First-principles data

We ran Boltzmann equation in PET-MAD, on a structure that the potential relaxed and DFT didn't on Fe₂TiSn (space group Fm3̄m) (temperature: 300) and found that its proportion of lattice thermal conductivity due to interband phonon tunnelling at 300 K (Boltzmann transport, machine-learned interatomic potential) is 0.61 %, its proportion of heat-carrying phonon scattering due to 4-phonon interactions at 300 K (Peierls-Boltzmann equation, machine-learning force field) is 5.0 %, its Λ at κ_cum/κ_L = 0.5 (MLP-based phonon BTE, 300 K) is 47.5 nm, its κ_ph(300 K) along a from Boltzmann transport with a machine-learned force field is 25.01 W m⁻¹ K⁻¹, its κ_L along b at 300 K (BTE, MLIP) is 25.01 W m⁻¹ K⁻¹ and its lattice thermal conductivity κ_L in the c direction at 300 K from the phonon BTE with a machine learning interatomic potential is 25.01 W m⁻¹ K⁻¹. When Ta3NbB4O16 (space group P-4m2) (temperature: 300, grain: 20) is calculated with Boltzmann equation in PET-MAD, on a structure that the potential relaxed and DFT didn't, the proportion of lattice thermal conductivity due to interband phonon tunnelling at 300 K (Boltzmann transport, machine-learned interatomic potential) is 1.50 %, the proportion of heat-carrying phonon scattering due to 4-phonon interactions at 300 K (Peierls-Boltzmann equation, machine-learning force field) is 2.7 %, the Λ at κ_cum/κ_L = 0.5 (MLP-based phonon BTE, 300 K) is 127.8 nm, the κ_ph(300 K) along a from Boltzmann transport with a machine-learned force field is 30.50 W m⁻¹ K⁻¹, the κ_L along b at 300 K (BTE, MLIP) is 30.50 W m⁻¹ K⁻¹ and the lattice thermal conductivity κ_L in the c direction at 300 K from the phonon BTE with a machine learning interatomic potential is 35.01 W m⁻¹ K⁻¹. When Mg₃Zn₅O₈ (space group Pmn2₁) (temperature: 300) is calculated with Boltzmann equation in PET-MAD, on a structure that the potential relaxed and DFT didn't, the proportion of lattice thermal conductivity due to interband phonon tunnelling at 300 K (Boltzmann transport, machine-learned interatomic potential) is 2.19 %, the proportion of heat-carrying phonon scattering due to 4-phonon interactions at 300 K (Peierls-Boltzmann equation, machine-learning force field) is 8.3 %, the Λ at κ_cum/κ_L = 0.5 (MLP-based phonon BTE, 300 K) is 60.9 nm, the κ_ph(300 K) along a from Boltzmann transport with a machine-learned force field is 30.20 W m⁻¹ K⁻¹, the κ_L along b at 300 K (BTE, MLIP) is 12.59 W m⁻¹ K⁻¹ and the lattice thermal conductivity κ_L in the c direction at 300 K from the phonon BTE with a machine learning interatomic potential is 27.64 W m⁻¹ K⁻¹. We ran Boltzmann equation in PET-MAD, on a structure that the potential relaxed and DFT didn't on LiScSeS (space group P3m1) (temperature: 300, grain: 20) and found that its proportion of lattice thermal conductivity due to interband phonon tunnelling at 300 K (Boltzmann transport, machine-learned interatomic potential) is 0.97 %, its proportion of heat-carrying phonon scattering due to 4-phonon interactions at 300 K (Peierls-Boltzmann equation, machine-learning force field) is 6.3 %, its Λ at κ_cum/κ_L = 0.5 (MLP-based phonon BTE, 300 K) is 46.1 nm, its κ_ph(300 K) along a from Boltzmann transport with a machine-learned force field is 11.83 W m⁻¹ K⁻¹, its κ_L along b at 300 K (BTE, MLIP) is 11.83 W m⁻¹ K⁻¹ and its lattice thermal conductivity κ_L in the c direction at 300 K from the phonon BTE with a machine learning interatomic potential is 6.29 W m⁻¹ K⁻¹. When Tl2Cu2Mo9Te11 (space group C2/c) (temperature: 300) is calculated with Boltzmann equation in PET-MAD, on a structure that the potential relaxed and DFT didn't, the proportion of lattice thermal conductivity due to interband phonon tunnelling at 300 K (Boltzmann transport, machine-learned interatomic potential) is 19.82 %, the proportion of heat-carrying phonon scattering due to 4-phonon interactions at 300 K (Peierls-Boltzmann equation, machine-learning force field) is 9.2 %, the Λ at κ_cum/κ_L = 0.5 (MLP-based phonon BTE, 300 K) is 47.1 nm, the κ_ph(300 K) along a from Boltzmann transport with a machine-learned force field is 0.68 W m⁻¹ K⁻¹, the κ_L along b at 300 K (BTE, MLIP) is 0.57 W m⁻¹ K⁻¹ and the lattice thermal conductivity κ_L in the c direction at 300 K from the phonon BTE with a machine learning interatomic potential is 0.77 W m⁻¹ K⁻¹. We ran Boltzmann equation in PET-MAD, on a structure that the potential relaxed and DFT didn't on Ca₂AuP (space group P2₁/m) (temperature: 300) and found that its proportion of lattice thermal conductivity due to interband phonon tunnelling at 300 K (Boltzmann transport, machine-learned interatomic potential) is 7.40 %, its proportion of heat-carrying phonon scattering due to 4-phonon interactions at 300 K (Peierls-Boltzmann equation, machine-learning force field) is 9.5 %, its Λ at κ_cum/κ_L = 0.5 (MLP-based phonon BTE, 300 K) is 35.1 nm, its κ_ph(300 K) along a from Boltzmann transport with a machine-learned force field is 2.27 W m⁻¹ K⁻¹, its κ_L along b at 300 K (BTE, MLIP) is 2.30 W m⁻¹ K⁻¹ and its lattice thermal conductivity κ_L in the c direction at 300 K from the phonon BTE with a machine learning interatomic potential is 2.16 W m⁻¹ K⁻¹. We ran Boltzmann equation in PET-MAD, on a structure that the potential relaxed and DFT didn't on ZnInPTe (space group R3m) (temperature: 300) and found that its proportion of lattice thermal conductivity due to interband phonon tunnelling at 300 K (Boltzmann transport, machine-learned interatomic potential) is 0.00 %, its proportion of heat-carrying phonon scattering due to 4-phonon interactions at 300 K (Peierls-Boltzmann equation, machine-learning force field) is 16.0 %, its Λ at κ_cum/κ_L = 0.5 (MLP-based phonon BTE, 300 K) is 155.2 nm, its κ_ph(300 K) along a from Boltzmann transport with a machine-learned force field is 18.50 W m⁻¹ K⁻¹, its κ_L along b at 300 K (BTE, MLIP) is 18.50 W m⁻¹ K⁻¹ and its lattice thermal conductivity κ_L in the c direction at 300 K from the phonon BTE with a machine learning interatomic potential is 13.50 W m⁻¹ K⁻¹. When NaCuO₂ (sodium cuprate(III)) (space group C2/m) (temperature: 300) is calculated with Boltzmann equation in PET-MAD, on a structure that the potential relaxed and DFT didn't, the proportion of lattice thermal conductivity due to interband phonon tunnelling at 300 K (Boltzmann transport, machine-learned interatomic potential) is 1.55 %, the proportion of heat-carrying phonon scattering due to 4-phonon interactions at 300 K (Peierls-Boltzmann equation, machine-learning force field) is 14.9 %, the Λ at κ_cum/κ_L = 0.5 (MLP-based phonon BTE, 300 K) is 25.2 nm, the κ_ph(300 K) along a from Boltzmann transport with a machine-learned force field is 5.67 W m⁻¹ K⁻¹, the κ_L along b at 300 K (BTE, MLIP) is 34.88 W m⁻¹ K⁻¹ and the lattice thermal conductivity κ_L in the c direction at 300 K from the phonon BTE with a machine learning interatomic potential is 7.57 W m⁻¹ K⁻¹. When K₂SrBeI₄Br₂ (space group Cmc2₁) (temperature: 300) is calculated with Boltzmann equation in PET-MAD, on a structure that the potential relaxed and DFT didn't, the proportion of lattice thermal conductivity due to interband phonon tunnelling at 300 K (Boltzmann transport, machine-learned interatomic potential) is 34.14 %, the proportion of heat-carrying phonon scattering due to 4-phonon interactions at 300 K (Peierls-Boltzmann equation, machine-learning force field) is 12.0 %, the Λ at κ_cum/κ_L = 0.5 (MLP-based phonon BTE, 300 K) is 9.6 nm, the κ_ph(300 K) along a from Boltzmann transport with a machine-learned force field is 0.27 W m⁻¹ K⁻¹, the κ_L along b at 300 K (BTE, MLIP) is 0.29 W m⁻¹ K⁻¹ and the lattice thermal conductivity κ_L in the c direction at 300 K from the phonon BTE with a machine learning interatomic potential is 0.41 W m⁻¹ K⁻¹. When HgBe₅I₁₂ (space group C2) (temperature: 300) is calculated with Boltzmann equation in PET-MAD, on a structure that the potential relaxed and DFT didn't, the proportion of lattice thermal conductivity due to interband phonon tunnelling at 300 K (Boltzmann transport, machine-learned interatomic potential) is 35.00 %, the proportion of heat-carrying phonon scattering due to 4-phonon interactions at 300 K (Peierls-Boltzmann equation, machine-learning force field) is 21.0 %, the Λ at κ_cum/κ_L = 0.5 (MLP-based phonon BTE, 300 K) is 8.7 nm, the κ_ph(300 K) along a from Boltzmann transport with a machine-learned force field is 0.40 W m⁻¹ K⁻¹, the κ_L along b at 300 K (BTE, MLIP) is 0.17 W m⁻¹ K⁻¹ and the lattice thermal conductivity κ_L in the c direction at 300 K from the phonon BTE with a machine learning interatomic potential is 0.27 W m⁻¹ K⁻¹. We ran Boltzmann equation in PET-MAD, on a structure that the potential relaxed and DFT didn't on ZnBe₂Se₃ (space group I4̄m2) (temperature: 300, grain: 20) and found that its proportion of lattice thermal conductivity due to interband phonon tunnelling at 300 K (Boltzmann transport, machine-learned interatomic potential) is 0.23 %, its proportion of heat-carrying phonon scattering due to 4-phonon interactions at 300 K (Peierls-Boltzmann equation, machine-learning force field) is 6.6 %, its Λ at κ_cum/κ_L = 0.5 (MLP-based phonon BTE, 300 K) is 171.5 nm, its κ_ph(300 K) along a from Boltzmann transport with a machine-learned force field is 31.11 W m⁻¹ K⁻¹, its κ_L along b at 300 K (BTE, MLIP) is 31.11 W m⁻¹ K⁻¹ and its lattice thermal conductivity κ_L in the c direction at 300 K from the phonon BTE with a machine learning interatomic potential is 17.57 W m⁻¹ K⁻¹. When YGe₂Si₆O (space group R3̄m) (temperature: 300) is calculated with Boltzmann equation in PET-MAD, on a structure that the potential relaxed and DFT didn't, the proportion of lattice thermal conductivity due to interband phonon tunnelling at 300 K (Boltzmann transport, machine-learned interatomic potential) is 2.12 %, the proportion of heat-carrying phonon scattering due to 4-phonon interactions at 300 K (Peierls-Boltzmann equation, machine-learning force field) is 7.4 %, the Λ at κ_cum/κ_L = 0.5 (MLP-based phonon BTE, 300 K) is 54.3 nm, the κ_ph(300 K) along a from Boltzmann transport with a machine-learned force field is 26.64 W m⁻¹ K⁻¹, the κ_L along b at 300 K (BTE, MLIP) is 26.64 W m⁻¹ K⁻¹ and the lattice thermal conductivity κ_L in the c direction at 300 K from the phonon BTE with a machine learning interatomic potential is 6.83 W m⁻¹ K⁻¹.